- In$_4$P$_2$NSb (space group R3m, no. 160): r2SCAN meta-GGA volume per atom 25.1 A^3/atom
- NbPtSe2Te2 (space group P2/m), at 1 GPa: PBE+D3(BJ) volume per atom 23.4 A^3/atom
- CdZn5S6 (space group R3m): MACE-MPA-0 (machine-learned potential) volume per atom 21.1 A^3/atom
- Na$_2$AgSn (space group P6$_3$/mmc, no. 194): DFT (PBE) volume per atom 26.6 A^3/atom
- ordered Ge$_{0.75}$Sn$_{0.25}$ (space group P-4m2, no. 115): DFT-LDA volume per atom 25.0 A^3/atom
- NaAsNCl (space group R3m, no. 160): r2SCAN meta-GGA volume per atom 16.0 A^3/atom
- Mo$_3$CrS$_4$Se$_4$ (space group P3m1, no. 156): rVV10 volume per atom 19.5 A^3/atom
- SnCuO$_2$ (space group P4mm, no. 99): PBE+D3 volume per atom 16.0 A^3/atom
- ordered GaP$_{0.5}$Sb$_{0.5}$ (space group R-3m, no. 166): DFT (PBE) volume per atom 20.7 A^3/atom
- parkerite-type Pd$_3$Bi$_2$Se$_2$, +2% equibiaxial strain in (100): DFT-LDA volume per atom 21.4 A^3/atom
- InGaP2 (space group P3m1), +1% uniaxial strain along [11-20]: PET-OMat-S (machine-learned potential) volume per atom 23.8 A^3/atom
- PtNi3Al4 (space group R3), +0.5% uniaxial strain along [0001]: PET-OMAD-S (machine-learned potential) volume per atom 12.7 A^3/atom